Computed values

compound	case	theory	result
the gas-phase reaction MoCp2 + SiH(OSiH3)3 → MoH(Si(OSiH3)3)Cp2	second reactant: a molecular model of a hydride; surface modeled: silica	ωB97X-D3(BJ)	Hirshfeld charge on the Mo in the first reactant 0.36 e; H-Si distance (reacting bond in the second reactant) 1.47 Å; H-Si Mayer bond order (reacting bond in the second reactant) 0.97
gas-phase addition MoO2Br2 + SiCl(CH3)3 → MoO(Si(CH3)3(O))Br2Cl	-	ωB97X-D3(BJ)	Hirshfeld charge on the Mo in the first reactant 0.83 e; Si-Cl distance (reacting bond in the second reactant) 2.08 Å; Si-Cl Mayer bond order (reacting bond in the second reactant) 1.09; Hirshfeld charge on the Si in the second reactant 0.39 e